Calculations on Zn diffusion along the Σ7 (321)[-111] symmetric tilt grain boundary in fcc Rh with GGA-PBEsol (remark: the same calculation in r2SCAN missed its lab check; may depend on the cell's width) yield a change in diffusion activation energy from bulk to boundary (direction of lowest activation energy) of -1.79 eV and a difference between grain-boundary and bulk activation energies plus segregation energy (lowest-barrier direction) of -2.00 eV.

With r²SCAN, we obtain for a Zn atom (bonded to 4 O; to 5 O without the defect; 2.43 Å from the defect) at interstitial H (charge +1; as a hydroxyl; nearest metals Zn at 2.4 Å, Ga at 2.5 Å, Zn at 2.5 Å, In at 2.9 Å and In at 3.1 Å) in amorphous In-Ga-Zn oxide (In:Ga:Zn = 3:2:1) (remark: such values missed their lab check; a learned potential made the glass) a ⁶⁷Zn C_Q of 33.6 MHz and an asymmetry parameter η of the electric field gradient tensor of 0.55.